DFT results

trigonal AgAlGa2 [No. 156] by r²SCAN => formation energy 0.10 eV/atom
Na2MgNpS4 [P2/m] by r²SCAN => distance to the next valence band of its spin 0.06 eV
trigonal Cl9Cs3Na2Np [No. 164] by r2SCAN+rVV10 => hole mass (in the ab plane) 2.5 m_e
tetragonal CuIrZr4 [No. 123] by r²SCAN => unscreened plasma energy of free electrons 3.46 eV, least unscreened plasma energy over polarisations 2.49 eV, lowest plasmon 13.31 eV, sunlight absorbed by an opaque piece 39 %, daylight through a 10 nm film 19 %, width of hyperbolic range 0.00 eV
Zn3V2TeO10 [P21/c] by r²SCAN => electrons per atom (filled shells, Zn 3d) 9.9, band centre from the valence band top (filled shells, Zn 3d) -4.14 eV, electrons per atom (filled shells, V 3d) 2.9, band centre from the valence band top (filled shells, V 3d) -3.17 eV, electrons per atom (filled shells, Te 5s) 1.4, band centre from the valence band top (filled shells, Te 5s) -7.83 eV
monoclinic C4H3N5O3 [No. 14] by r2SCAN+rVV10 => distance to the next valence band 0.00 eV
trigonal ordered Ba0.5Ca0.5CuZn [No. 164] by r²SCAN => field gradient Vzz (Ba) -10.9 ×10²¹ V/m², field gradient's asymmetry (Ba) 0.00, quadrupole coupling size (Ba) 62.4 MHz, highest NQR line (Ba) 31.2 MHz, field gradient Vzz (Ca) 0.18 ×10²¹ V/m², field gradient's asymmetry (Ca) 0.00
monoclinic Cu3KS2 [No. 12] by r²SCAN => shear modulus 21.6 GPa, Young's modulus 56.7 GPa, Poisson ratio 0.31, density 4.58 g/cm³, hydrostatic bulk modulus 49.0 GPa, universal anisotropy index 1.4; vs experiment: density 4.46 g/cm³ (CsAg3S2 type, X-ray density, X-ray diffraction)
orthorhombic Al10LaRh2 [No. 63] by r²SCAN => formation energy -0.61 eV/atom
monoclinic MoSSb2 [No. 12] by HSE => calculated band gap 0.00 eV
orthorhombic Al9Ir4Sc11 [No. 65] by r²SCAN => mean Bader basin volume (Sc) 11.7 Å³, mean Bader basin volume (Ir) 28.8 Å³, mean Bader basin volume (Al) 22.8 Å³
triclinic MnO8P2SrZn [No. 2] by r2SCAN+U => electron mass (at 4° from a) 0.46 m_e, electron mass (at 6° from the normal to the ac plane) 0.51 m_e, electron mass (at 14° from c) 0.60 m_e
monoclinic AgBr5In [No. 15] by r2SCAN+rVV10 => mean Bader charge (Ag) 0.67 e, mean Bader charge (In) 1.47 e, mean Bader charge (Br) -0.43 e
rhombohedral Pd3Te8 [No. 148] by r2SCAN+rVV10 => interband ε2 (3 eV) 13, interband ε2 (5 eV) 4.2
cubic CaK4S12U3 [No. 229] by r2SCAN with spin–orbit coupling => valence split off energy 0.047 eV, valence spin splitting 0.00 meV, valence spin splitting coefficient α 0.00 eV Å, conduction spin splitting 0.00 meV, conduction spin splitting coefficient α 0.00 eV Å
triclinic HgRb2Se8U3 [No. 1] by r2SCAN+rVV10 => volume 34.6 Å³/atom